Computed values

Compound & System & Theory & Remark & Result \\
\hline
amorphous mixed oxide of indium, gallium and zinc in the atomic proportions 2:1:3 & Zn atom (bonded to 4 O at 1.87 to 2.04 Å) (the higher in coupling of 2 such), quenched sample no. 7, free of defects & LAK on r²SCAN geometries & such values missed their lab check; a learned potential made the glass & ⁶⁷Zn quadrupolar coupling constant C_Q 20.7 MHz \\
In-Zn-O in the amorphous phase (In:Zn at. ratio 1:3) & Zn atom (bonded to 5 O at 2.01 to 2.30 Å), quenched sample no. 6, free of defects & r²SCAN with semicore states & such values missed their lab check; a learned potential made the glass & ⁶⁷Zn quadrupolar coupling constant C_Q -14.7 MHz \\
Ga-Zn-O in the amorphous phase (Ga:Zn at. ratio 1:1) & Zn atom (bonded to 4 O; 3.78 Å from the defect) at an O vacancy holding one H (charge +1; as H on metal; the missing O was bonded to 2 Ga and 1 Zn; nearest metals Ga at 1.8 Å, Zn at 2.0 Å, Ga at 3.1 Å, Ga at 3.5 Å and Zn at 3.6 Å) & LAK on r²SCAN geometries & such values missed their lab check; a learned potential made the glass & ⁶⁷Zn quadrupolar coupling constant C_Q 17.8 MHz \\
Ga-Zn-O in the amorphous phase (Ga:Zn at. ratio 1:2) & Zn atom (bonded to 4 O; 2.54 Å from the defect) at interstitial H (charge +1; as a hydroxyl; nearest metals Ga at 2.4 Å, Zn at 2.5 Å, Zn at 2.5 Å, Zn at 2.7 Å and Zn at 2.7 Å) & LAK on r²SCAN geometries & such values missed their lab check; a learned potential made the glass; includes a lasting rearrangement of the glass & ⁶⁷Zn quadrupolar coupling constant C_Q 30.6 MHz \\
amorphous In-Zn oxide (In:Zn = 1:5) & Zn atom (bonded to 4 O; 3.83 Å from the defect) at interstitial H (charge +1; as a hydroxyl; nearest metals Zn at 2.3 Å, Zn at 2.3 Å, Zn at 2.6 Å, Zn at 2.6 Å and Zn at 2.7 Å) & DFT (r2SCAN) & such values missed their lab check; a learned potential made the glass & ⁶⁷Zn quadrupolar coupling constant C_Q 6.0 MHz; η (EFG) 0.58 \\
amorphous InGaZnO4 of low density (5.24 g/cm³) & Zn atom (with a share of the trapped electrons; neighbours O at 1.92 and 2.05 Å; H at 1.81 Å; nearest metal In at 2.54 Å; 1.25 Å from the defect) at an O vacancy with one H 2.5 Å away (charge -1; as H on metal; the missing O was bonded to 1 In and 2 Zn; the metals nearest to the vacant site are Zn at 1.2 Å, In at 1.9 Å, Zn at 2.8 Å, Ga at 3.1 Å and Ga at 3.4 Å) & LAK on r²SCAN geometries & such values missed their lab check; a learned potential made the glass; metals trap two of the electrons, and in HSE06 such forms are almost never as stable as charge +1 & ⁶⁷Zn quadrupolar coupling constant C_Q -17.7 MHz; η (EFG) 0.79 \\
amorphous mixed oxide of indium, gallium and zinc in the atomic proportions 10:1:1 & Zn atom (neighbours O at 1.93, 1.93, 1.96 and 2.08 Å; nearest metal In at 2.95 Å; 2.21 Å from the defect) at an O vacancy (charge +2; the missing O was bonded to 3 In and 1 Zn; nearest metals In at 2.0 Å, Zn at 2.2 Å, In at 2.2 Å, In at 2.9 Å and Zn at 3.1 Å) & LAK on r²SCAN geometries & such values missed their lab check; a learned potential made the glass; includes a lasting rearrangement of the glass & ⁶⁷Zn quadrupolar coupling constant C_Q 22.4 MHz; η (EFG) 0.64 \\
In-Zn-O in the amorphous phase (In:Zn at. ratio 1:2) & Zn atom (bonded to 4 O; 3.44 Å from the defect) at interstitial H (charge -1; as a hydroxyl; nearest metals In at 2.4 Å, Zn at 2.5 Å, Zn at 2.5 Å, In at 2.6 Å and Zn at 3.4 Å) & HSE06 on r²SCAN geometries & such values missed their lab check; a learned potential made the glass; it may ionize in a larger cell; metals trap two of the electrons, and in HSE06 such forms are almost never as stable as charge +1 & ⁶⁷Zn quadrupolar coupling constant C_Q 14.3 MHz \\